Formula; Symmetry; Case; Method; Remark; Result; lab value
tetragonal Cu3La2Sn6; I4mm; -; N12; doubtful: it includes the strain energy of another functional's geometry; E_form -0.48 eV per atom; -
trigonal Mo2Re2S3Te5; P3m1; -; r2SCAN+rVV10; -; "DOS near E_F (about ±0.4 eV) 0.340 states/eV per atom; degree of spin polarisation around E_F 26.84 %; maximum spin magnetic moment on a single atom 0.783 Bohr magnetons"; -
KAuSe2; P4/mbm; -; DD-r2SCANH; -; calculated energy band gap 1.73 eV; -
Sr3SiO; Pnma; +2.4% biaxial strain in the (001) plane, other dimensions held; DFT-PBEsol; -; "direction-averaged hole mass m_h (harmonic mean) 0.210 m₀; elastic strain energy 9.458 meV/atom; average in-plane stress (tensile positive) 2.461 GPa"; -
Nb2Re2S5Te3; P3m1; +2% biaxial strain in the (0001) plane; N12-SX; -; calculated energy band gap 0.00 eV; -
Nb3WCo2Ge3; Amm2; -; SevenNet-l3i5 (machine-learned potential); -; "Hill-averaged shear modulus G_H 62.37 GPa; VRH Young's modulus 169.3 GPa; ν_VRH 0.357; longitudinal wave speed c_L in a polycrystal 5.370 km s⁻¹; transverse acoustic velocity v_T in polycrystalline form 2.529 km s⁻¹; Θ_D (elastic) 342.8 K"; -
stannite CdCu2SiTe4; I-42m; -1.2% biaxial strain in the (110) plane; DFT-HSE06; -; calculated energy band gap 1.24 eV; -
hexagonal Cu2SY2; P-6m2; -; PET-OMat-S (machine-learned potential); -; bulk modulus B_0 78 GPa; -
orthorhombic FePtRhV; Pmmm; at 3 GPa; LAK; doubtful; "DOS near E_F (about ±0.2 eV) 0.500 states/eV per atom; average Fermi velocity 3.933 10⁵ m/s; degree of spin polarisation around E_F -69.01 %; maximum spin magnetic moment on a single atom 3.310 Bohr magnetons"; -
monoclinic Bi3SeTe5Tl3; Cm; -; PET-OMAD-S (machine-learned potential); without LO-TO splitting; highest Γ-point phonon frequency 122 1/cm; -
orthorhombic Ag4MgTi; Cmmm; -; DFT-r2SCAN; -; "crystal density 8.147 g/cm³; mean nearest-neighbour distance 2.808 Å; lattice parameter a 4.806 Å; b-axis lattice constant 8.849 Å; unit cell dimension c 4.827 Å; average Ag-site bond length (10 nearest neighbors) 2.852 Å"; -
orthorhombic Cu4HgMgSe4Sn2Te4; Amm2; -; vdW-DF2; -; calculated energy band gap 0.00 eV; -
rhombohedral Pb2S5Zn3; R3m; at 1.5 GPa; DFT-HSE06; -; calculated lowest direct bandgap 1.756 eV; -
monoclinic BaCu3O5Sr; C2/m; C2/m order with 100% unlike pairs; DFT-PBEsol; -; E_form -1.52 eV per atom; -
NiAs-type aluminum monophosphide; P6_3/mmc; -; DFT-r2SCAN; -; calculated energy band gap 0.00 eV; AlP (F-43m): band gap = 2.43 eV
rhombohedral CsFS3; R3m; -; DFT-PBEsol; -; average volume per atom 34.6 Å^3/atom; -